DFT results

compound; space group; theory; hole conductivity effective mass (directional harmonic mean) [m_e]
cubic ZrOS; -; r²SCAN; 0.648
rhombohedral ScAgTe2; #160; GGA-PBE; 0.239